InGaZnO4 in the amorphous state, Ga atom (bonded to 4 O at 1.82 to 1.85 Å), defect-free, melt-quenched sample 6
functional: r²SCAN
remark: such values missed their lab check; a learned potential made the glass
C_Q(⁷¹Ga): 9.0 MHz
EFG asymmetry parameter η: 0.49

a-InGaZnO (In:Ga:Zn = 2:1:1), Ga atom (bonded to 5 O at 1.88 to 2.19 Å), defect-free, melt-quenched sample 5
functional: LAK on r2SCAN geometries
remark: such values missed their lab check; a learned potential made the glass
C_Q(⁷¹Ga): 10.5 MHz

amorphous In-Ga-Zn oxide (In:Ga:Zn = 1:3:2), Ga atom (bonded to 4 O; 3.69 Å from the defect) at an O vacancy (charge +2; the missing O was bonded to 2 In and 2 Zn; nearest metals In at 2.0 Å, In at 2.2 Å, Zn at 2.7 Å, Zn at 3.2 Å and Zn at 3.7 Å)
functional: r²SCAN
remark: such values missed their lab check; a learned potential made the glass; the sign means little, as η is near 1
C_Q(⁷¹Ga): 8.9 MHz
EFG asymmetry parameter η: 1

Ga2O3 in the amorphous state, Ga atom (bonded to 6 O; to 5 O without the defect; 3.21 Å from the defect) at interstitial H (charge -1; as a hydroxyl; nearest metals Ga at 2.2 Å, Ga at 2.7 Å, Ga at 3.0 Å, Ga at 3.2 Å and Ga at 3.3 Å)
functional: r²SCAN
remark: such values missed their lab check; a learned potential made the glass; metals trap two of the electrons, and in HSE06 such forms are almost never as stable as charge +1; includes a lasting rearrangement of the glass
C_Q(⁷¹Ga): -9.5 MHz
EFG asymmetry parameter η: 0.55

a-InGaZnO (In:Ga:Zn = 4:1:1), Ga atom (bonded to 4 O; 3.05 Å from the defect) at an O vacancy (charge +2; the missing O was bonded to 1 In, 1 Ga and 2 Zn; nearest metals In at 2.3 Å, Zn at 2.4 Å, Zn at 2.5 Å, Ga at 3.1 Å and Zn at 3.2 Å)
functional: LAK on r2SCAN geometries
remark: such values missed their lab check; a learned potential made the glass; includes a lasting rearrangement of the glass
C_Q(⁷¹Ga): 11.6 MHz

a-InGaZnO (In:Ga:Zn = 1:1:2), Ga atom (bonded to 6 O; 3.67 Å from the defect) at an O vacancy holding one H (charge -1; as H on metal; the missing O was bonded to 1 In, 1 Ga and 2 Zn; nearest metals Zn at 1.9 Å, Zn at 1.9 Å, In at 2.5 Å, Ga at 2.9 Å and In at 3.4 Å)
functional: LAK on r2SCAN geometries
remark: such values missed their lab check; a learned potential made the glass; it may ionize in a larger cell; metals trap two of the electrons, and in HSE06 such forms are almost never as stable as charge +1; includes a lasting rearrangement of the glass
C_Q(⁷¹Ga): 18.4 MHz

a-InGaZnO (In:Ga:Zn = 1:3:6), Ga atom (bonded to 4 O; 2.94 Å from the defect) at interstitial H (charge -1; as H on metal; nearest metals Ga at 1.6 Å, In at 2.4 Å, Zn at 2.9 Å, Ga at 2.9 Å and Ga at 3.0 Å)
functional: LAK on r2SCAN geometries
remark: such values missed their lab check; a learned potential made the glass; usually not the lowest form at this charge
C_Q(⁷¹Ga): 15.7 MHz

a-InGaZnO (In:Ga:Zn = 1:2:1), Ga atom (bonded to 4 O; 3.51 Å from the defect) at an O vacancy (charge 0; the missing O was bonded to 1 In, 1 Ga and 1 Zn; nearest metals Ga at 1.6 Å, Zn at 1.8 Å, In at 2.0 Å, Zn at 3.4 Å and Ga at 3.5 Å)
functional: HSE06 on r2SCAN geometries
remark: such values missed their lab check; a learned potential made the glass
C_Q(⁷¹Ga): 7.4 MHz